Computed values

Ru2Si (space group Pnma), free-standing 0.45 nm diameter [001] nanowire, 9 atoms per repeat, as Ru6Si3
functional: RPBE on rescaled r2SCAN geometries
remark: not checked against measurements; partly reconstructed from the ideal cut
excess energy with respect to bulk at 0 K: 1.656 eV atom⁻¹
energy relative to bulk, normalised to the nominal surface area (T = 0 K): 2.24 J/m²

molybdenum (space group Im-3m, no. 229), freestanding 1.71-nm-diameter nanowire oriented along the [110] direction, 65 atoms in one repeat length
functional: RPBE on rescaled r2SCAN geometries
remark: not checked against measurements
excess energy with respect to bulk at 0 K: 0.660 eV atom⁻¹
energy relative to bulk, normalised to the nominal surface area (T = 0 K): 2.84 J/m²

iridium (space group Fm-3m, no. 225), unsupported 3.11-nm-thick nanosheet with (111) faces, made, 14-layer slab
functional: PBEsol on rescaled r2SCAN geometries
remark: not checked against measurements
excess energy with respect to bulk at 0 K: 0.152 eV atom⁻¹
energy relative to bulk, normalised to the nominal surface area (T = 0 K): 2.68 J/m²

cobalt monosilicide (space group P2₁3, no. 198), freestanding 0.78-nm-diameter nanowire oriented along the [100] direction, 20 atoms per unit cell, composition Co₁₀Si₁₀
functional: r²SCAN
remark: not checked against measurements; magnetic here, unlike the bulk, perhaps spuriously
excess energy with respect to bulk at 0 K: 0.787 eV atom⁻¹
energy relative to bulk, normalised to the nominal surface area (T = 0 K): 2.34 J/m²

dimolybdenum nitride (space group I4₁/amd, no. 141), unsupported 0.64-nm-thick nanosheet with (100) faces, made, 3-layer slab
functional: RPBE on rescaled r2SCAN geometries
remark: not checked against measurements
excess energy with respect to bulk at 0 K: 0.402 eV atom⁻¹
energy relative to bulk, normalised to the nominal surface area (T = 0 K): 1.69 J/m²

tantalum monoarsenide (space group I4₁md, no. 109), unsupported 1.8-nm-thick nanosheet with (112) faces, made, asymmetric slab of 16 atomic layers, Ta-terminated top surface
functional: RPBE on rescaled r2SCAN geometries
remark: not checked against measurements
excess energy with respect to bulk at 0 K: 0.203 eV atom⁻¹
energy relative to bulk, normalised to the nominal surface area (T = 0 K): 1.65 J/m²

trimolybdenum silicide (space group Pm-3n, no. 223), freestanding 0.48-nm-diameter nanowire oriented along the [100] direction, 6 atoms per unit cell, composition Mo₄Si₂
functional: RPBE on rescaled r2SCAN geometries
remark: not checked against measurements
energy per atom relative to the bulk crystal at 0 K (excess atoms referenced to diamond-structure Si): 1.560 eV atom⁻¹
surface energy per nominal area at 0 K (excess atoms referenced to diamond-cubic Si): 2.01 J/m²

RuSi (space group Pm-3m), free-standing 0.55 nm diameter [110] nanowire, 8 atoms per repeat, as Ru4Si4
functional: RPBE on rescaled r2SCAN geometries
remark: not checked against measurements
excess energy with respect to bulk at 0 K: 1.308 eV atom⁻¹
energy relative to bulk, normalised to the nominal surface area (T = 0 K): 2.29 J/m²

nickel disilicide (space group Fm-3m, no. 225), unsupported 1.14-nm-thick nanosheet with (110) faces, made, 6-layer slab
functional: r²SCAN
remark: not checked against measurements
excess energy with respect to bulk at 0 K: 0.171 eV atom⁻¹
energy relative to bulk, normalised to the nominal surface area (T = 0 K): 1.21 J/m²

niobium monoarsenide (space group I4₁md, no. 109), unsupported 0.59-nm-thick nanosheet with (001) faces, made, asymmetric slab of 4 atomic layers, Nb-terminated top surface
functional: r²SCAN
remark: not checked against measurements; magnetic here, unlike the bulk, perhaps spuriously
excess energy with respect to bulk at 0 K: 0.743 eV atom⁻¹
energy relative to bulk, normalised to the nominal surface area (T = 0 K): 1.98 J/m²

ruthenium monoaluminide (space group Pm-3m, no. 221), freestanding 0.57-nm-diameter nanowire oriented along the [110] direction, 8 atoms per unit cell, composition Al₄Ru₄
functional: RPBE on rescaled r2SCAN geometries
remark: not checked against measurements
excess energy with respect to bulk at 0 K: 1.425 eV atom⁻¹
energy relative to bulk, normalised to the nominal surface area (T = 0 K): 2.38 J/m²

tantalum(III) nitride (space group P-6m2, no. 187), freestanding 0.44-nm-diameter nanowire oriented along the [0001] direction, 4 atoms per unit cell, composition Ta₂N₂
functional: RPBE on rescaled r2SCAN geometries
remark: not checked against measurements
excess energy with respect to bulk at 0 K: 1.866 eV atom⁻¹
energy relative to bulk, normalised to the nominal surface area (T = 0 K): 2.97 J/m²

osmium (space group P6₃/mmc, no. 194), freestanding 2.12-nm-diameter nanowire oriented along the [2-1-10] direction, 69 atoms in one repeat length
functional: RPBE on rescaled r2SCAN geometries
remark: not checked against measurements
excess energy with respect to bulk at 0 K: 0.541 eV atom⁻¹
energy relative to bulk, normalised to the nominal surface area (T = 0 K): 3.22 J/m²

aluminium (space group Fm-3m, no. 225), unsupported 2.96-nm-thick nanosheet with (110) faces, made, 21-layer slab
functional: r²SCAN
remark: not checked against measurements
excess energy with respect to bulk at 0 K: 0.076 eV atom⁻¹
energy relative to bulk, normalised to the nominal surface area (T = 0 K): 1.13 J/m²

elemental ruthenium (space group P6₃/mmc, no. 194), unsupported 0.7-nm-thick nanosheet with (10-10) faces, made, 6-atomic-layer slab, Ru-terminated on both sides with an unrelaxed first interlayer spacing of 0.78 Å
functional: RPBE on rescaled r2SCAN geometries
remark: not checked against measurements
excess energy with respect to bulk at 0 K: 0.662 eV atom⁻¹
energy relative to bulk, normalised to the nominal surface area (T = 0 K): 2.70 J/m²

elemental rhodium (space group Fm-3m, no. 225), unsupported 0.88-nm-thick nanosheet with (111) faces, made, 4-layer slab
functional: PBEsol on rescaled r2SCAN geometries
remark: not checked against measurements
excess energy with respect to bulk at 0 K: 0.469 eV atom⁻¹
energy relative to bulk, normalised to the nominal surface area (T = 0 K): 2.43 J/m²